MgCd2ZnHg2O6 (Cm, #8) | PBE+D4 (remark: doubtful: it includes the strain energy of another functional's geometry) | ΔHf -1.11 eV atom⁻¹
Li2TaNbO6 (C2, #5) | RPBE (remark: doubtful: it includes the strain energy of another functional's geometry) | ΔHf -2.50 eV atom⁻¹
Zr2Se3S (P21) | r2SCAN+D3(BJ) | ΔHf -1.57 eV atom⁻¹
TaNbP2 (Pc) | DFT (LDA) | ΔHf -1.09 eV atom⁻¹